Simulation summary

Formula	Case	Functional	Remark	Result
hydroxylated m-HfO2(-111) with 2.3 terminal OH, 2.3 bridging OH and 2.3 H2O per nm²	surface O atom (bonded to 2 H and Hf; donating an H bond to Cl, donating an H bond to O; 0.3 Å below the adsorbate-free surface's top heavy atom) beside reacted Si2Cl6 (split into Cl4Si2 (on O) and 2 × Cl (on Hf)), at a coverage of 0.76/nm²	r2SCAN+rVV10	other products may be lower	shortest O–H bond 0.97 Å; d_max(O–H) 0.98 Å; interatomic distance between bonded O and Hf atoms 2.28 Å; H···O hydrogen-bond length (as donor) 1.89 Å; H···Cl hydrogen-bond length (as donor) 2.45 Å
hydroxylated m-ZrO2(-111) at a bridging OH coverage of 4.5 nm⁻²	surface O atom (bonded to 2 H and Zr; donating an H bond to Se; 1.0 Å above the adsorbate-free surface's top heavy atom) beside reacted H2Se (split into HSe (on Zr) and H (on O)), at a coverage of 0.75/nm²	r2SCAN+rVV10	other products may be lower	shortest O–H bond 0.97 Å; d_max(O–H) 0.99 Å; interatomic distance between bonded O and Zr atoms 2.32 Å; H···Se hydrogen-bond length (as donor) 2.27 Å
hydroxylated hexagonal La2O3(0001), with 10.0 OH per nm²	surface O atom (bonded to 2 H and La; donating an H bond to O; 0.7 Å above the adsorbate-free surface's top heavy atom) beside reacted SiHCl3 (split into Cl2HSi (on O) and Cl (on La)), coverage 0.83 per nm²	r2SCAN+rVV10	one of several forms of this termination; the surface is metastable, as it has a lower form; other products may be lower	shortest O–H bond 0.96 Å; d_max(O–H) 1.02 Å; interatomic distance between bonded O and La atoms 2.69 Å; H···O hydrogen-bond length (as donor) 1.51 Å